First-principles data

r²SCAN+rVV10 predicts that the reaction S-S + H2O → S-OH + H-S of one molecule with one S-S bond in a-GeS2 (at one 2.05 Å bond picked as typical, with the attacked S bonded to 1 S and 1 Ge, and the leaving S to 1 S and 1 Ge at an angle of 101° to the bond, at the transition state) (remark: a learned potential made the glass; the highest of 2 saddles) has a QTAIM charge of the attacked S center of 0.05 e, a net Bader charge on the departing S of -0.14 e, a Bader charge on the O atom of the molecule of -1.09 e and a net Bader charge on the transferring H of 0.24 e.